We ran DFT (PBEsol) on TaNb2Ga [P4/mmm] and found that its wavenumber of the lowest-lying optical phonon at the Brillouin zone centre (negative if imaginary) is 149.0 1/cm, its phonon resistivity ρ<sub>ph</sub> perpendicular to c at room temperature is 24.21 micro-ohm cm, its phonon-induced electrical resistivity in the c direction at room temperature is 16.98 micro-ohm cm, its electron-phonon coupling parameter is 0.277 and its mean free path of electrons at room temperature is 7.804 nm.